DFT results

1. La(C2H7O7P2)(H2O)7²⁺ (aq), capped square antiprismatic, singlet, ligand bound by 2 phosphoryl O, protonated at alcohol O and phosphoryl O ×3; ligand, in any protonation state: 1-hydroxyethane-1,1-diphosphonate: B3LYP-D4/C-PCM with no outer waters max. harmonic vib. freq. 3841 1/cm
2. [Ru(HSO4)(H2O)5]+ in aqueous media, octahedral, singlet, ligand bound by 1 sulfuryl O, protonated at sulfuryl O; ligand, in any protonation state: sulfate: B3LYP-D4/C-PCM with no outer waters max. harmonic vib. freq. 3801 1/cm
3. Pb(C3H4N2)2(H2O)4²⁺ (aq), distorted pentagonal pyramidal, singlet, ligand bound by 2 ring N, protonated at ring N ×2; ligand, in any protonation state: pyrazole: B3LYP-D4/C-PCM with no outer waters max. harmonic vib. freq. 3846 1/cm